First-principles data

CH3C(CH)NH(ads) → CH3C(CH)N(ads) + H(ads) on Si-terminated CoSi2(111) by rev-vdW-DF2 → N-H bond length in the transition state (breaking bond) 1.42 Å, transition-state imaginary-mode wavenumber with immobile slab atoms, sign dropped 1186 cm⁻¹, net adsorbate charge at the transition state from Bader analysis -1.54 e, zero-point energy contribution to the forward activation barrier -0.18 eV